Calculated properties

MnScO3 (P-1) was studied in r2SCAN+U+rVV10, where its largest atomic moment equals 3.30 μB, its magnetisation equals 0.00 T and its lead of parallel spins over the best other order equals -16 meV per magnetic atom. When MnScO3 (hexagonal YMnO3 type, P63cm) is measured, the ordered moment is 4 μB (for Mn, approximate, neutron diffraction). Fe6Ni2N (#139) was studied in PBE, where its density equals 7.87 g/cm³, its energy above competing phases equals 43 meV/atom, its cohesive energy equals 4.93 eV/atom and its states at Fermi level equals 1.00 per eV per atom. SrTe (P63/mmc) was studied in PBE, where its net magnetic moment equals 0.0 μB/atom. Within r2SCAN+U, CuMn(CO3)2 (#2) is found to have a formation energy of -1.5 eV/atom. Ca2U2N5 (#63) was studied in r²SCAN, where its volume equals 16 Å³/atom. RbK2As7 (#2) was studied in r2SCAN+rVV10, where its density equals 3.52 g/cm³, its energy above competing phases equals 18 meV/atom and its cohesive energy equals 2.84 eV/atom. Within r²SCAN, BaSrPt2O6 (#156) is found to have a volume of 15 Å³/atom. nickel gallium sulfide (#164) was studied in r²SCAN, where its largest atomic moment equals 1.44 μB, its magnetisation equals 0.17 T and its lead of parallel spins over the best other order equals 0.0 meV per magnetic atom. Within r²SCAN, TiNbAs (#62) is found to have a volume of 17 Å³/atom. Cu3HgS8 (R-3) was studied in r2SCAN+rVV10, where its density equals 5.22 g/cm³, its energy above competing phases equals 39 meV/atom, its cohesive energy equals 3.31 eV/atom and its states at Fermi level equals 0.45 per eV per atom. Ba3Ge2O4Te3 (#160) was studied in G0W0 with the Bethe-Salpeter equation (from r2SCAN), where its calculated optical gap by G0W0 and the Bethe-Salpeter equation equals 2.65 eV, its energy of the lowest direct exciton by G0W0 and the Bethe-Salpeter equation equals 2.65 eV and its calculated binding energy of the exciton that the optical gap counts equals 0.44 eV. Experimentally, Ba3Ge2O4Te3 (R3m) has a band gap of 2.08 eV (trigonal). Within PBE, TlSn2IrS6 (#193) is found to have a net magnetic moment of 0.0 μB/atom. Ti4Co3Ni9 (#194) was studied in r²SCAN, where its volume equals 11 Å³/atom. Within r2SCAN+rVV10, arsenic pentachloride (#215) is found to have a net magnetic moment of 0.0 μB/atom. Within r²SCAN, YAu8 (#162) is found to have a shear modulus of 13 GPa and a Young's modulus of 36 GPa. Within r²SCAN, CdSeS (#198) is found to have a shear modulus of 24 GPa and a Young's modulus of 63 GPa. Within r²SCAN, Y2Ni3Rh (R-3m) is found to have a density of 8.05 g/cm³, an energy above competing phases of 36 meV/atom, a cohesive energy of 5.09 eV/atom and a states at Fermi level of 0.98 per eV per atom. Within PBE, lithium trifluoroberyllate (#72) is found to have a density of 1.91 g/cm³, an energy above competing phases of 3 meV/atom and a cohesive energy of 4.92 eV/atom. BYF (#12) was studied in r²SCAN, where its electronic permittivity by r2SCAN equals 2.45. Na2RuO4 (#227) (double counting: following, kelvin: 600) was studied in PBEsol+DMFT at 600 K, where its magnetic ions' share of the states at the poorer edge of that gap equals 46 %. NaAgAs2S4 (#1) was studied in r²SCAN, where its density equals 3.98 g/cm³ and its cohesive energy equals 3.10 eV/atom. RbNa2ScF6 (#161) was studied in LDA, where its net magnetic moment equals 0.0 μB/atom. Sc2FeSi2 (P4/mbm) was studied in r²SCAN, where its volume equals 16 Å³/atom. LaY3S6 (#11) was studied in r²SCAN, where its shear modulus equals 35 GPa and its Young's modulus equals 91 GPa. Li9MoTc7O32 (#38) was studied in r²SCAN, where its formation energy equals -1.9 eV/atom. HfFeAs (#62) was studied in r²SCAN, where its formation energy equals -0.7 eV/atom. Li3Mg2Sn (#194) was studied in PBE, where its net magnetic moment equals 0.0 μB/atom. Within HSE06, molybdenite (molybdenum disulphide) (#194) is found to have a calculated band gap of 1.5 eV. K3Cr4F12 (#1) was studied in r2SCAN+U, where its volume equals 14 Å³/atom. TlAlTe2 (#119) was studied in HSE06, where its calculated band gap equals 0.9 eV. Within an optimally tuned hybrid (PBE-based, with a spin-orbit correction), rock-salt barium polonide is found to have a calculated excess of the least direct gap over the band gap, by the optimally tuned hybrid of 0.59 eV. RbFe2SbTe2 (#63) was studied in PBE, where its volume equals 31 Å³/atom.